Calculated properties

Calculations on a freestanding (001)-oriented Hf0.5Zr0.5O2 thin film 2 cation layers thick, cut from the ferroelectric orthorhombic Pca2_1 phase (polar axis c, Hf and Zr in alternate planes, with 1 × (F⁻ added on the positive face and O replaced by F on the negative face) per 26 Å² cell) with LDA on r2SCAN+rVV10 geometries (remark: not checked against measurements; it may have no barrier to the lower form; only metastable) yield a surface energy (mean of both faces, relative to the crystal and free HF and H2O at 0 K) of 1.0 J/m², an energy relative to the bulk monoclinic (P21/c) phase and free HF and H2O at 0 K of 909.3 meV per cation and a vacuum level at the polarization's positive face minus that at its negative face of 0.03 eV.

Calculations on an orthorhombic Rh2Si(1 0 1) slab (Pnma, no. 62) (outer planes as cut: Rh/Si/Rh/Rh at depths of 0.0/0.2/0.6/1.4 Å, axes: 5.5 × 3.9 × 7.4 Å) with r2SCAN+rVV10//rev-vdW-DF2 (remark: not checked against measurements) yield a surface energy of 2.7 J/m².

Calculations on a free-standing (-111) film of 8 cation layers cut from monoclinic (P21/c) HfO2 (with 4 H2O taken up on each face per 44 Å² cell) with one-shot HSE06 on r2SCAN+rVV10 orbitals and geometries (remark: the same calculation in r2SCAN+rVV10 missed its lab check) yield a surface energy (mean of both faces, relative to the crystal and free H2O at 0 K) of -0.3 J/m² and an energy change from the bare film (per H2O taken up, negative if favorable) of -0.975 eV.

Calculations on an isolated slab of 3 cation layers cut parallel to the (001) plane of β-Ga2O3 (space group C2/m) (indexed on a 12.2 × 3.0 × 5.8 Å cell, bare) with HSE06 on r2SCAN+rVV10 geometries (remark: not checked against measurements; it may have no barrier to the lower form; only metastable) yield a surface energy (mean of both faces) of 1.5 J/m², an energy relative to the bulk β (C2/m) phase of 591.2 meV per cation and a magnitude of the difference between its faces' vacuum levels of 0.12 eV.

With HSE06 on r2SCAN+rVV10 geometries, we obtain for an isolated ZrO2(111) slab of 4 cation planes built from the cubic P-43m phase (bare, held to its symmetry) (remark: not checked against measurements; keeps its phase only while its symmetry is held) a surface energy (mean of both faces) of 1.1 J/m², an energy relative to the bulk monoclinic (P21/c) phase of 505.9 meV per cation and a magnitude of the difference between its faces' vacuum levels of 0.06 eV.

Calculations on a substrate-free TiO2 film (tetragonal rutile, P42/mnm) with (101) orientation and 6 layers of cations (2×1 cell, with 3 H2O taken up on each face per 50 Å² cell) with r2SCAN+rVV10 (remark: this method missed its lab check) yield a surface energy (mean of both faces, relative to the crystal and free H2O at 0 K) of 0.1 J/m² and an energy change from the bare film (per H2O taken up, negative if favorable) of -1.467 eV.

With RPBE on rescaled PBEsol geometries, we obtain for a molybdenum disilicide(1 1 0) slab (C11b structure, unreconstructed) (remark: not checked against measurements) a surface energy of 2.0 J/m².

Calculations on the (10-11) surface of Ti5Si3 (P63/mcm) (outer planes as cut: TiSi/Ti/Si/Ti2 at depths of 0.0/0.3/0.4/1.0 Å) with RPBE//rev-vdW-DF2 (remark: not checked against measurements) yield a surface energy (at mid-range chemical potentials) of 2.1 J/m².